1. gas-phase reaction SbMe → Sb + Me: r2SCAN-D4//PBE0-D3(BJ) reaction enthalpy for bond cleavage at 298 K 197.3 kJ/mol
2. β-Si3N4 [P63/m], C on Si's site next to C on Si's site, charge +1, spin 1/2, about Cs symmetry, nucleus: N with 1 C at 1.53 Å and 2 Si at 1.76 to 1.77 Å, 2.41 Å from the atom with the most spin, mean of 2 alike: HSE06 (remark: the sign means little, as η is near 1) quadrupolar coupling constant C_Q for nitrogen-14 -4.06 MHz, electric field gradient asymmetry parameter 0.98
3. bixbyite indium(III) oxide [Ia-3], nitrogen–nitrogen complex (N_{O}–N_{O}), ground-state configuration in each charge state: r2SCAN (remark: the supercell may bias an open shell's anisotropy; not checked against measurements) minimum dE_f/dε over defect orientations for biaxial tensile strain in the (001) plane, q = +3, E_F at the VBM -185 meV/%, (dE_f/dε_∥)_max over orientations, (001) biaxial strain, tension positive, q = +3, E_F = E_VBM -101 meV/%, strain sensitivity of the defect formation energy under [110] uniaxial tensile stress, signed minimum over orientations (q = +3, Fermi level at VBM) -68 meV/%, formation energy change per unit tensile strain under [110] uniaxial stress, highest value over orientations, q = +3, E_F at the valence band maximum -1 meV/%
4. intermediate in the gas-phase protonolysis reaction PtCl2(CO)2 + CH3OH → Pt(CH3O)Cl(CO)2 + HCl, S = 0, reacting bonds present: only the original H-O and the newly formed Pt-O: PW6B95-D3(BJ)//ωB97X-D3(BJ) (remark: not checked against measurements) relative enthalpy ΔH at 298 K (isolated reactants taken as zero) 75.7 kJ/mol
5. rutile polymorph of TiO2, (111) film strained to 50% of the lattice mismatch with WO2, space group C2/c, ideal rutile axes with a ≤ b: LDA (remark: the same calculation in PBEsol on the r2SCAN+rVV10 structure missed its lab check) aa component of the electronic dielectric tensor 6.87, bb component of the electronic dielectric tensor 6.87, c-axis electronic dielectric constant 8.58
6. reaction Co(tmeda)* → Co(CH3N(CH2)CH2CH2N(CH3)CH3)* + H* on Co/Si-terminated CoSi(100), tmeda: tetramethylethylenediamine: RPBE//rev-vdW-DF2 reaction barrier measured from the adsorbed reactant 0.72 eV
7. H-elimination step cyclo[C(CCH)CCHCHCH]* → cyclo[C(CC)CCHCHCH]* + H* on a CoAl(110) slab with Al/Co termination: harmonic transition-state theory on rev-vdW-DF2 (remark: this method missed its lab check on barriers) log10(k_1/s⁻¹), forward step, T = 200 °C 3.4, log10(k_1/s⁻¹), forward step, T = 300 °C 5.2, log10(k_1/s⁻¹), forward step, T = 400 °C 6.5, base-10 logarithm of the per-site reverse rate constant in s⁻¹ at 300 °C and unit coverages 5.3
8. OH-terminated α-cristobalite SiO2(101), 4.9 single SiOH/nm², reaction O-Zr(C5H5)(NMe2)2* + O3 → O-Zr(C5H5)(NMe2)(NMeCH2-OOOH)* (oxidant's insertion; following O-H* + ZrCp(NMe2)3 → O-Zr(C5H5)(NMe2)2* + HNMe2; the grafted Zr is bonded to one O of the surface), 1.63 nm² supercell: transition-state theory on RPBE//r2SCAN+rVV10 (remark: not checked against measurements; a lower path may exist; one determinant describes ozone poorly) lg(r/s⁻¹) per free surface site, gas → TS, 1 Torr, 100 °C -3.7, lg(r/s⁻¹) per free surface site, gas → TS, 1 Torr, 200 °C -2.7, lg(r/s⁻¹) per free surface site, gas → TS, 1 Torr, 300 °C -2.0, lg(r/s⁻¹) per free surface site, gas → TS, 1 Torr, 400 °C -1.5